amorphous SiO2 with 4.1 OH per nm², reaction [CH3O3S]* + HfCp(NMe2)3 → NMe2* + [CH3O3S]Hf(C5H5)(NMe2)2 (HfCp(NMe2)3 = (cyclopentadienyl)tris(dimethylamido)hafnium) at a full inhibitor layer of methanesulfonic acid (bound by MeSO3H + OH* → CH3SO3* + H2O; 3.4 per nm²), less one molecule per cell,, 1.45 nm² cell, gas at 10 Pa; transition-state theory on ωB97M-V//r²SCAN+rVV10 (remark: not checked against measurements; one patch of a glass that a learned potential made; the slab has a lower form; with estimated vibrations); log10 of the site-normalized net reaction rate in s⁻¹ at 150 °C, with competing channels neglected: -3.7; log10 of the site-normalized net reaction rate in s⁻¹ at 250 °C, with competing channels neglected: -4.3; log10 of the site-normalized net reaction rate in s⁻¹ at 350 °C, with competing channels neglected: -4.6